Simulation summary

Formula, Space group, Case, Method, Result, observed
Ga2Ir3La, "P6/mmm, No. 191", -, DFT (r2SCAN), ρ 13.40 g cm⁻³; energy above the convex hull of competing phases -53 meV per atom; cohesive energy (E_coh) 5.91 eV atom⁻¹; DOS(E_F) 0.56 per eV per atom, -
Co13La6Sb, "I4/mcm, No. 140", -, DFT (r2SCAN), ρ 7.54 g cm⁻³; energy above the convex hull of competing phases 16 meV per atom; cohesive energy (E_coh) 4.56 eV atom⁻¹; DOS(E_F) 0.70 per eV per atom, -
Rb2P3, Fmmm, -, DFT (r2SCAN), ρ 2.72 g cm⁻³; energy above the convex hull of competing phases -50 meV per atom; cohesive energy (E_coh) 2.90 eV atom⁻¹, -
W15Zr, "Pm-3m, No. 221", no spin, DFT-PBE, ρ 18.05 g cm⁻³; cohesive energy (E_coh) 8.25 eV atom⁻¹; DOS(E_F) 0.41 per eV per atom, -
AuMnCl5, "I4, No. 79", -, r²SCAN+U, ρ 2.76 g cm⁻³, -
Lu6O7S2, "Pm, No. 6", -, DFT-PBE, ρ 8.79 g cm⁻³; energy above the convex hull of competing phases 64 meV per atom; cohesive energy (E_coh) 6.72 eV atom⁻¹, -
La2CuFeO6, P21/c, -, r²SCAN+U, ρ 6.92 g cm⁻³; energy above the convex hull of competing phases -4 meV per atom, -
orthorhombic perovskite VLaO3, -, -, r²SCAN+U, ρ 6.50 g cm⁻³; energy above the convex hull of competing phases -62 meV per atom, -
Hf2TiB4, Immm, -, DFT (r2SCAN), ρ 9.62 g cm⁻³; cohesive energy (E_coh) 6.91 eV atom⁻¹; DOS(E_F) 0.362 per eV per atom, -
Co2Mg3Y4, "P2/m, No. 10", -, DFT (r2SCAN), ρ 4.15 g cm⁻³; energy above the convex hull of competing phases 10 meV per atom; cohesive energy (E_coh) 3.55 eV atom⁻¹; DOS(E_F) 0.73 per eV per atom, -
NiMn12Cl26, P-3, -, r²SCAN+U+rVV10, ρ 3.15 g cm⁻³; energy above the convex hull of competing phases 14 meV per atom, -
ReMnSr2O6, "R-3, No. 148", -, r²SCAN+U, ρ 6.66 g cm⁻³; DOS(E_F) 0.263 per eV per atom, -
CuC4N3, "Ima2, No. 46", -, DFT (r2SCAN), ρ 2.24 g cm⁻³; energy above the convex hull of competing phases 432 meV per atom; cohesive energy (E_coh) 5.66 eV atom⁻¹, -
ZnCsF3, "R-3m, No. 166", -, DFT-PBE, ρ 4.83 g cm⁻³; energy above the convex hull of competing phases -3 meV per atom; cohesive energy (E_coh) 3.57 eV atom⁻¹, -
PbCu6O8, Fm-3m, -, DFT (r2SCAN), ρ 6.04 g cm⁻³; energy above the convex hull of competing phases 4 meV per atom; cohesive energy (E_coh) 4.06 eV atom⁻¹, "density 6.1 g/cm³ (murdochite, calculated from unit cell, X-ray)"
Mo2RuSe4, "P-1, No. 2", -, DFT (r2SCAN), ρ 6.64 g cm⁻³; energy above the convex hull of competing phases -35 meV per atom; cohesive energy (E_coh) 4.63 eV atom⁻¹, -
PaAcO4, "R-3m, No. 166", -, DFT (r2SCAN), ρ 9.70 g cm⁻³; energy above the convex hull of competing phases -113 meV per atom; cohesive energy (E_coh) 7.46 eV atom⁻¹, -
cubic NiP2, -, -, DFT (r2SCAN), ρ 4.98 g cm⁻³; energy above the convex hull of competing phases 10 meV per atom; cohesive energy (E_coh) 4.23 eV atom⁻¹; DOS(E_F) 0.06 per eV per atom, density 4.7 g/cm³ (pyrite)
SnBaTl2Se4, "I-42m, No. 121", -, r²SCAN+rVV10, ρ 6.77 g cm⁻³; cohesive energy (E_coh) 3.62 eV atom⁻¹, -
Sb2TeI, "R-3m, No. 166", -, r²SCAN+rVV10, ρ 5.76 g cm⁻³; energy above the convex hull of competing phases 25 meV per atom; cohesive energy (E_coh) 2.56 eV atom⁻¹, -
Ba2Fe3O6Te, I4/mmm, -, DFT (r2SCAN), ρ 4.36 g cm⁻³; energy above the convex hull of competing phases -24 meV per atom; cohesive energy (E_coh) 5.20 eV atom⁻¹, -
NbHfLuO6, "P21, No. 4", -, DFT (r2SCAN), ρ 8.87 g cm⁻³; energy above the convex hull of competing phases 85 meV per atom; cohesive energy (E_coh) 7.26 eV atom⁻¹, -
Cr2CF2, "R3m, No. 160", -, r²SCAN+rVV10, ρ 4.82 g cm⁻³; energy above the convex hull of competing phases 136 meV per atom; cohesive energy (E_coh) 4.95 eV atom⁻¹, -
BeLiH3, "P21, No. 4", -, DFT (r2SCAN), ρ 0.74 g cm⁻³; energy above the convex hull of competing phases 26 meV per atom; cohesive energy (E_coh) 2.73 eV atom⁻¹, -